DFT results

formula & symmetry & case & method & result \\
\hline
Ta$_{5}$Hf$_{3}$C$_{8}$ & #166 & lattice parameters set to Ta$_{5}$Nb$_{3}$C$_{8}$ values & PBEsol & mean distance to the nearest neighbour 2.212 Å; mean distance from the Hf site to its 6 nearest neighbours 2.253 Å \\
TiSe2 & - & sheet, -2% biaxial strain in its plane & PBE & mean distance to the nearest neighbour 2.553 Å; height between the outermost atoms 3.170 Å; shortest distance from Ti to its first shell of neighbours 2.553 Å; longest distance from Ti to its first shell of neighbours 2.553 Å \\
CaSe & Fm-3m & on the lattice of CaS & r2SCAN & mean distance to the nearest neighbour 2.852 Å; mean distance from the Se site to its 6 nearest neighbours 2.852 Å \\
CsP$_{4}$F$_{13}$ & #82 & lattice parameters set to CsAs$_{4}$F$_{13}$ values & PBEsol & mean distance to the nearest neighbour 1.735 Å; mean distance from the P site to its 3 nearest neighbours 1.610 Å \\
one-dimensional long-period superstructure PdCu$_{3}$ & #123 & under +5.4% shear between [001] and [100] & PBEsol & mean distance to the nearest neighbour 2.509 Å; shortest distance from Cu to its first shell of neighbours 2.496 Å; longest distance from Cu to its first shell of neighbours 2.667 Å \\
WMoO$_{4}$ & #14 & lattice parameters set to WTiO$_{4}$ values & PBEsol & mean distance to the nearest neighbour 1.936 Å; mean distance from the Mo site to its 6 nearest neighbours 2.007 Å \\
BaAu$_{5}$ & #191 & +4.5% [1$\bar{1}$00] uniaxial strain, lateral dimensions fixed & r2SCAN & mean distance to the nearest neighbour 2.938 Å; shortest distance from Au to its first shell of neighbours 2.842 Å; longest distance from Au to its first shell of neighbours 3.012 Å \\
SnNCl & P3m1 & -3% uniaxial strain along [1-100], other dimensions held & PBE+D3(BJ) & mean distance to the nearest neighbour 2.258 Å; shortest distance from Cl to its first shell of neighbours 2.656 Å; longest distance from Cl to its first shell of neighbours 2.801 Å \\
Sb$_{3}$ScSe$_{2}$Te$_{4}$ & - & 2D sheet & PBE & mean distance to the nearest neighbour 2.842 Å; height between the outermost atoms 7.097 Å; lattice constant a 4.161 Å; lattice constant b 7.355 Å; mean distance from the Sc site to its 6 nearest neighbours 2.877 Å \\
ZrNb$_{2}$MoN$_{4}$ & #10 & lattice parameters set to TiNb$_{2}$MoN$_{4}$ values & PBEsol & mean distance to the nearest neighbour 2.156 Å; mean distance from the Zr site to its 6 nearest neighbours 2.226 Å \\
Li$_{2}$CaGeO$_{4}$ & #121 & (001)-plane biaxial strain: -1.5%, cell clamped out of plane & PBEsol & mean distance to the nearest neighbour 1.876 Å; shortest distance from O to its first shell of neighbours 1.765 Å; longest distance from O to its first shell of neighbours 1.928 Å \\
SnPt$_{2}$S$_{2}$Te$_{3}$Se & - & 2D sheet, +2.4% uniaxial strain along the shortest lattice vector, other dimensions fixed & r2SCAN & mean distance to the nearest neighbour 2.538 Å; height between the outermost atoms 3.174 Å; shortest distance from S to its first shell of neighbours 2.414 Å; longest distance from S to its first shell of neighbours 2.598 Å \\